DFT results

| compound | symmetry | method | result |
|---|---|---|---|
| potassium hexafluoroplumbate(IV) | P-3m1, no. 164 | DFT-r2SCAN | r2SCAN band gap without spin-orbit coupling 4.24 eV |
| CsCu2F4 | I41/a, no. 88 | DFT-r2SCAN | saturation magnetic polarisation J_s 0.097 T; degree of spin polarisation at the Fermi energy -100 % |
| Nb5VRu6 | Immm, no. 71 | DFT-r2SCAN | CIELAB lightness L* 83; a* (CIELAB colour) -1; b* 1; chroma C* 1 |
| Y2Mn4Ga3C3 | C2, no. 5 | DFT-r2SCAN | DOS at the Fermi level 0.33 per eV per atom |